Calculated properties

Task: estimate the HSEsol result for NiPdSi4 (nickel palladium silicide) (space group P4/mmm) (remark: doubtful: it includes the strain energy of another functional's geometry).
Answer: energy relative to the composition-weighted average of NiSi2 and PdSi2 in their Fm-3m forms 16.25 meV atom⁻¹